DFT results

chalcopyrite zinc tin nitride by GGA-PBEsol → theoretical energy gap 0.00 eV
Au2Ga2SiO4 (space group P21/c) by r²SCAN → magnetic moment 0.00 μB per atom
AgZnAlO3 (space group Cm) by r²SCAN → V/N 11.5 Å3/atom
Sc3In3(NO3)2F16 (space group P-1) by r²SCAN → bulk modulus K 12 GPa
BiInTe3 (space group P2_1/m) by r2SCAN+rVV10 → magnetic moment 0.00 μB per atom
BeAlBO4 (space group Cmcm) by r²SCAN → magnetic moment 0.00 μB per atom
Cu2Zr2O5 (space group P-1) by r²SCAN → heat of formation -2.59 eV/atom
HfMo2Mn (space group R-3m) by r²SCAN → density ρ 10.61 g/cm3, E_compound − E_competing phases 84 meV atom⁻¹, cohesive energy E_c 5.26 eV/atom, density of states at the Fermi level 0.74 per eV per atom
ZnSnSiO5 (space group P2_1/c) by r2SCAN+rVV10 → E_compound − E_competing phases 53 meV atom⁻¹
Cu3FeSc3RhO9 (space group P3m1) by r2SCAN+U (remark: the magnetic order is undecided) → maximum local moment m_max 3.81 Bohr magnetons, μ_0M_s 0.09 T, E(lowest non-FM order) − E(FM) -263.6 meV per magnetic atom
Sr4Bi6O19 (space group I23), (321) surface by r2SCAN+rVV10 (remark: may be polar) → surface energy σ 1.04 J m-2
Mg2CrO4 (space group Pbcm) by r²SCAN → heat of formation -2.42 eV/atom
Be4BN (space group I4_1/amd) by r²SCAN → magnetic moment 0.00 μB per atom
Ca2MnAl3(11-20) slab (space group P6_3/mmc) by r²SCAN → vacuum work function 3.69 eV
Hf4S5 (space group Cm), compare: mixture by BEEF-vdW against the same mixture relaxed again → E(compound) − E(competing-phase mixture) in BEEF-vdW 0.0 meV atom⁻¹
MnTiO2(OH)2 (space group Fdd2) by r2SCAN+U → magnetic moment 0.00 μB per atom
MgZrTe3 (space group I4_1/amd) by r2SCAN+rVV10 → magnetic moment 0.00 μB per atom
Na2Si2O5·10H2O (space group C2) by r2SCAN+rVV10 → magnetic moment 0.00 μB per atom
palladium metaarsenate (space group P-31m) by r²SCAN → magnetic moment 0.00 μB per atom
Li2Sc3P3S(0001) slab (space group R3m) by r²SCAN → surface energy σ 0.44 J m-2
RbFe3V2O10 (space group R3) by r2SCAN+U → bulk modulus K 75 GPa
Ni11S24 (space group P2/m) by r²SCAN (remark: metallic, and in good metals electrons carry most of the heat) → Debye-averaged speed of sound 4.10 km/s, maximum speed of sound in any direction 6.77 km/s, minimum sound velocity over all directions 3.39 km/s, acoustic impedance Z (polycrystal) 26.4 MRayl, κ_min (Cahill, 300 K) 1.04 W m-1 K-1
Fe3InO6 (space group Pc) by HSE → theoretical lowest direct bandgap 3.50 eV, theoretical energy gap including spin-orbit interaction 3.48 eV
Co2ZrSi (space group Fm-3m) by r²SCAN → density ρ 7.44 g/cm3, E_compound − E_competing phases 93 meV atom⁻¹, cohesive energy E_c 5.49 eV/atom, density of states at the Fermi level 0.18 per eV per atom